[HSE06-D3(BJ)//r2SCAN+rVV10] adatom-reconstructed clean Si(111)-2×2, reaction BH3(g) → BH2* + H* (dissociative adsorption; BH2 goes to the Si rest atom and H to the Si adatom) at an adatom and the nearest rest atom (bare Si and bare Si), 1.54 nm² supercell (remark: not checked against measurements): adsorption energy before reaction, E(adsorbed) − E(separated) = -1.61 eV, energy of the product relative to the separated reactants = -1.81 eV
[ωB97M-V//r2SCAN+rVV10 with a CCSD(T) cluster correction] amorphous SiO₂ with an OH coverage of 4.1 nm⁻², etch step (*O)2SiF2 + H2O(g) → (*O)SiF2(OH) + *OH (H2O breaking the Si-O back bond), Si site with initial d(Si–F) = 1.58, 1.58 Å and d(Si–O) = 1.59, 1.61 Å, 1.45 nm² supercell (remark: not checked against measurements; one patch of a glass that a learned potential made; one site of one small amorphous model; the reference surface relaxed to a lower form; the surface is metastable, as it has a lower form): E_ads of the reactant prior to reaction (more negative = stronger binding) = -0.32 eV, E(product) − E(separated reactants) = -0.16 eV